{"compound": "Bi11GaF36", "space_group": "C2", "method": "r²SCAN0", "magnetic moment per atom [Bohr magnetons per atom]": 0.00}